DFT results

Formula, Space group, Case, expt., Functional, Remark, Maximum local spin moment [μB]
RbFe₂P₆O₁₈, P1̄, -, -, DFT-r2SCAN, -, 4.140
CoSnO₃, R3̄, -, -, DFT-PBEsol, not the ground state, 2.523
CoCl₂, P3̄m1, in the CoBr₂ lattice, "unstrained CoCl2 (rhombohedral, R-3m): ordered moment 3.1 μB (for Co, neutron diffraction)", DFT-PBEsol, -, 2.469
NbW₃CrN₅, P3m1, under biaxial strain of -1% in the (0001) plane, -, DFT-PBEsol, doubtful, 0.474
calcite-type MnCO₃, -, +4.5% shear deformation between [0001] and [112̄0], "unstrained MnCO3 (calcite, R-3c): ordered moment 5 μB (for Mn)", DFT (LDA), not the ground state, 4.821
Mn2PBr, Cm, on the lattice of Mn2PCl, -, DFT-HSE06, -, 4.119
Mn3Pt5SnSb, R-3m, -, -, DFT-PBE, -, 3.900
MnCoAgSn, F4̄3m, -, -, DFT (LDA), -, 3.263
Co₆CrO₈, P1̄, -, -, DFT-r2SCAN, -, 2.680
VS₂, -, free-standing 2D crystal, -, revPBE, -, 0.906
Co₂PF, R3m, -, -, r2SCAN+rVV10, -, 2.073
K2Na4MnO5, Cmcm, -, -, DFT-r2SCAN, -, 2.850
Hg₂CoNb₂O₈, C2/c, -, -, DFT-r2SCAN, -, 2.690
Pb₃Co₂Ge₄O₁₄, P1, -, -, DFT-r2SCAN, -, 2.920
BaMnO₃, R3m, "biaxially strained by +4.5% in the (0001) plane, cell otherwise fixed", "unstrained BaMnO3 (hexagonal, P63/mmc): ordered moment 3 μB (for Mn, 1.8 K)", DFT-HSE06, -, 3.010
Sr₃IrMnO₇, I4mm, -, -, PBE+U, -, 3.450